Calculated properties

With r2SCAN meta-GGA, we obtain for Au3Pd2Sr3 (#63) a Vzz(Pd) of 7.24 ×10²¹ V/m², an EFG asymmetry parameter η at the Pd site of 0.47, a magnitude of the Pd quadrupole coupling constant of 116 MHz and a highest NQR transition frequency for Pd of 33.4 MHz.
With r2SCAN meta-GGA, we obtain for ordered ZnTe0.5S0.5 (#115) a Vzz(Zn) of -0.52 ×10²¹ V/m², an EFG asymmetry parameter η at the Zn site of 0.74, a magnitude of the Zn quadrupole coupling constant of 1.52 MHz, a highest NQR transition frequency for Zn of 0.421 MHz, a Vzz(Te) of 10.7 ×10²¹ V/m² and an EFG asymmetry parameter η at the Te site of 0.00.
With r2SCAN meta-GGA, we obtain for EuLa2Si2 (#127) a Vzz(La) of 12.0 ×10²¹ V/m², an EFG asymmetry parameter η at the La site of 0.33, a magnitude of the La quadrupole coupling constant of 59.9 MHz, a highest NQR transition frequency for La of 12.7 MHz, a Vzz(Eu) of 10.6 ×10²¹ V/m² and an EFG asymmetry parameter η at the Eu site of 0.00.
With r2SCAN meta-GGA, we obtain for HfCrAgS4 (#74) a Vzz(Ag) of -4.09 ×10²¹ V/m², an EFG asymmetry parameter η at the Ag site of 0.73, a Vzz(Cr) of -1.06 ×10²¹ V/m², an EFG asymmetry parameter η at the Cr site of 0.59, a magnitude of the Cr quadrupole coupling constant of 3.84 MHz and a highest NQR transition frequency for Cr of 2.03 MHz.
With r²SCAN+rVV10, we obtain for Bi6Sn2Sr5 (#55) a Vzz(Sn) of -2.33 ×10²¹ V/m² and an EFG asymmetry parameter η at the Sn site of 0.08.
With r2SCAN meta-GGA, we obtain for Al3Fe4Mn (#123) a Vzz(Mn) of -1.48 ×10²¹ V/m², an EFG asymmetry parameter η at the Mn site of 0.00, a magnitude of the Mn quadrupole coupling constant of 11.8 MHz and a highest NQR transition frequency for Mn of 3.53 MHz.
Calculations on Ti3BrCl7 (P1) with r²SCAN+U+rVV10 yield a Vzz(Br) of 2.54 ×10²¹ V/m², an EFG asymmetry parameter η at the Br site of 0.19, a magnitude of the Br quadrupole coupling constant of 18.9 MHz and a highest NQR transition frequency for Br of 9.52 MHz.
Calculations on CaLa2ScSe4 (P2/m) with r²SCAN+rVV10 yield a Vzz(Ca) of 0.31 ×10²¹ V/m², an EFG asymmetry parameter η at the Ca site of 0.49, a magnitude of the Ca quadrupole coupling constant of 0.310 MHz, a highest NQR transition frequency for Ca of 0.065 MHz, a Vzz(Sc) of -0.23 ×10²¹ V/m² and an EFG asymmetry parameter η at the Sc site of 0.49.
Calculations on GaZn3B6PO12 (#160) with r2SCAN meta-GGA yield a Vzz(Zn) of -7.14 ×10²¹ V/m², an EFG asymmetry parameter η at the Zn site of 0.06, a magnitude of the Zn quadrupole coupling constant of 21.1 MHz, a highest NQR transition frequency for Zn of 6.31 MHz, a Vzz(Ga) of -10.8 ×10²¹ V/m² and an EFG asymmetry parameter η at the Ga site of 0.00.
With r2SCAN meta-GGA, we obtain for YScMg (Cmcm) a Vzz(Mg) of -0.11 ×10²¹ V/m², an EFG asymmetry parameter η at the Mg site of 0.86, a magnitude of the Mg quadrupole coupling constant of 0.516 MHz and a highest NQR transition frequency for Mg of 0.140 MHz.
Calculations on BiLa6Sb3As2 (#12) with r²SCAN+rVV10 yield a Vzz(Bi) of 1.07 ×10²¹ V/m², an EFG asymmetry parameter η at the Bi site of 0.06, a magnitude of the Bi quadrupole coupling constant of 10.9 MHz, a highest NQR transition frequency for Bi of 1.81 MHz, a Vzz(As) of -0.56 ×10²¹ V/m² and an EFG asymmetry parameter η at the As site of 0.92.
Calculations on Cd2(SeO4)(OH)2 (C2/c) with r2SCAN meta-GGA yield a Vzz(Cd) of -10.9 ×10²¹ V/m², an EFG asymmetry parameter η at the Cd site of 0.45, a Vzz(H) of 3.92 ×10²¹ V/m², an EFG asymmetry parameter η at the H site of 0.03, a magnitude of the H quadrupole coupling constant of 0.271 MHz and a highest NQR transition frequency for H of 0.205 MHz.